According to r²SCAN, BaPdH3 [Pm-3m, no. 221] has a crystal density of 6.54 g/cm^3, a cohesive energy of 3.17 eV atom⁻¹ and a density of states at the Fermi energy of 0.15 per eV per atom. At the at 0 K, LDA level, Ba2CaTi3O9 [Pmm2, no. 25] shows a largest linear electro-optic coefficient at constant strain of 48.37 pm/V, a maximum n³r (clamped) of 706.3 pm/V and a maximum ratio of clamped n³r to the dielectric constant in the field direction of 8.80 pm/V.